Simulation summary

At the DFT (r2SCAN) level, Fe₃CoPt₄ (space group Pmma) shows a plasma energy ħω_p of 5.35 eV, an rms band velocity at the Fermi level of 4.92 ×10⁵ m/s, an interconnect figure of merit ρλ of 12.0 ×10⁻¹⁶ Ω m², a smallest intraband plasma frequency of 5.26 eV, a maximum plasma frequency of 5.43 eV and a resistivity scaling figure of merit ρλ for the best axis of 10.9 ×10⁻¹⁶ Ω m².

According to DFT (r2SCAN), Pa₃B₂C₄ (space group Immm) has a plasma energy ħω_p of 2.89 eV, an rms band velocity at the Fermi level of 3.11 ×10⁵ m/s, an interconnect figure of merit ρλ of 19.4 ×10⁻¹⁶ Ω m², a smallest intraband plasma frequency of 1.88 eV, a maximum plasma frequency of 3.41 eV and a resistivity scaling figure of merit ρλ for the best axis of 14.7 ×10⁻¹⁶ Ω m².

At the DFT (r2SCAN) level, Au₁₄SnSb (space group Amm2) shows a plasma energy ħω_p of 6.32 eV, an rms band velocity at the Fermi level of 9.96 ×10⁵ m/s, an interconnect figure of merit ρλ of 13.0 ×10⁻¹⁶ Ω m², a smallest intraband plasma frequency of 6.24 eV, a maximum plasma frequency of 6.43 eV and a resistivity scaling figure of merit ρλ for the best axis of 12.4 ×10⁻¹⁶ Ω m².

According to DFT (r2SCAN), Y6PtCu2 (space group Immm) has a plasma energy ħω_p of 1.79 eV, an rms band velocity at the Fermi level of 1.83 ×10⁵ m/s, an interconnect figure of merit ρλ of 30.7 ×10⁻¹⁶ Ω m², a smallest intraband plasma frequency of 1.56 eV, a maximum plasma frequency of 2.07 eV and a resistivity scaling figure of merit ρλ for the best axis of 23.0 ×10⁻¹⁶ Ω m².

At the DFT (r2SCAN) level, Nb4VRu (space group P4/mmm) shows a plasma energy ħω_p of 5.59 eV, an rms band velocity at the Fermi level of 4.83 ×10⁵ m/s, an interconnect figure of merit ρλ of 8.34 ×10⁻¹⁶ Ω m², a smallest intraband plasma frequency of 4.26 eV, a maximum plasma frequency of 6.15 eV and a resistivity scaling figure of merit ρλ for the best axis of 6.76 ×10⁻¹⁶ Ω m².

At the DFT (r2SCAN) level, CrRuPt₂ (space group P4/mmm) shows a plasma energy ħω_p of 5.67 eV, an rms band velocity at the Fermi level of 4.17 ×10⁵ m/s, an interconnect figure of merit ρλ of 7.09 ×10⁻¹⁶ Ω m², a smallest intraband plasma frequency of 5.51 eV, a maximum plasma frequency of 5.97 eV and a resistivity scaling figure of merit ρλ for the best axis of 6.41 ×10⁻¹⁶ Ω m².

According to DFT (r2SCAN), YHf₃ (space group P6₃/mmc) has a plasma energy ħω_p of 3.13 eV, an rms band velocity at the Fermi level of 3.52 ×10⁵ m/s, an interconnect figure of merit ρλ of 19.8 ×10⁻¹⁶ Ω m², a smallest intraband plasma frequency of 2.24 eV, a maximum plasma frequency of 3.49 eV and a resistivity scaling figure of merit ρλ for the best axis of 16.4 ×10⁻¹⁶ Ω m².

According to r²SCAN+rVV10, Rb₃SrCe₂S₆ (space group C2/m) has a plasma energy ħω_p of 0.12 eV, an rms band velocity at the Fermi level of 0.10 ×10⁵ m/s, an interconnect figure of merit ρλ of 412 ×10⁻¹⁶ Ω m², a smallest intraband plasma frequency of 0.01 eV, a maximum plasma frequency of 0.18 eV and a resistivity scaling figure of merit ρλ for the best axis of 185 ×10⁻¹⁶ Ω m².

At the DFT (r2SCAN) level, Hf₂Pd₂Zn₃ (space group C2/m) shows a plasma energy ħω_p of 4.01 eV, an rms band velocity at the Fermi level of 4.99 ×10⁵ m/s, an interconnect figure of merit ρλ of 16.8 ×10⁻¹⁶ Ω m², a smallest intraband plasma frequency of 3.67 eV, a maximum plasma frequency of 4.57 eV and a resistivity scaling figure of merit ρλ for the best axis of 14.5 ×10⁻¹⁶ Ω m².

At the r²SCAN+U level, double perovskite Ba₂NiOsO₆ shows a plasma energy ħω_p of 1.42 eV, an rms band velocity at the Fermi level of 1.23 ×10⁵ m/s, an interconnect figure of merit ρλ of 33.7 ×10⁻¹⁶ Ω m² and a spin polarisation of the current of 100 %.

According to DFT (r2SCAN), Ni₃Zn₂Ge (space group P-3m1) has a plasma energy ħω_p of 6.49 eV, an rms band velocity at the Fermi level of 6.28 ×10⁵ m/s, an interconnect figure of merit ρλ of 7.49 ×10⁻¹⁶ Ω m², a smallest intraband plasma frequency of 6.33 eV, a maximum plasma frequency of 6.57 eV and a resistivity scaling figure of merit ρλ for the best axis of 7.19 ×10⁻¹⁶ Ω m².

At the DFT (r2SCAN) level, Mg₂Ni₃Ge₂ (space group R3m) shows a plasma energy ħω_p of 4.83 eV, an rms band velocity at the Fermi level of 5.06 ×10⁵ m/s, an interconnect figure of merit ρλ of 11.9 ×10⁻¹⁶ Ω m², a smallest intraband plasma frequency of 4.20 eV, a maximum plasma frequency of 5.12 eV and a resistivity scaling figure of merit ρλ for the best axis of 11.1 ×10⁻¹⁶ Ω m².